Computed values

According to PBEsol on HSE06 bands + spin-orbit coupling, antifluorite beryllium carbide (under biaxial strain of +0.8% in the (001) plane) has a 300 K electron mobility averaged over x, y and z of 2143 cm2/V·s, an electron mobility μn (avg. in strained plane, T = 300 K) of 2733 cm2/V·s, a μh (300 K, directional average) of 922.9 cm2/V·s, an average hole mobility in the strained plane at 300 K of 986.7 cm2/V·s and a p-type carrier mobility at 300 K, perpendicular to the plane of applied strain of 795.2 cm2/V·s.

At the DFT-PBEsol level, C2 Si1 Zr1 [P3m1] shows a stiffness matrix element C13 of 132.0 GPa, a stiffness matrix element C33 of 226.4 GPa, a stiffness matrix element C44 of 32.36 GPa, a polycrystalline Poisson's ratio ν (Hill average) of 0.357, a longitudinal acoustic velocity (polycrystalline average) of 7.200 km s⁻¹ and a transverse wave speed cT in a polycrystalline solid of 3.394 km s⁻¹.

According to PET-OMAD-S (machine-learned potential), Hf1 Mo1 N2 [P-6m2] (cell parameters taken from HfNbN2) (remark: without LO-TO splitting) has a highest phonon wavenumber at q = 0 (without LO–TO splitting) of 549 1/cm.

At the DFT-PBEsol level, GaAlN2 [R3m] (-0.5% uniaxial strain along [1-100]) shows a longitudinal acoustic velocity (polycrystalline average) of 8.538 km s⁻¹, a transverse wave speed cT in a polycrystalline solid of 4.843 km s⁻¹ and a ΘD (elastic) of 722.7 K.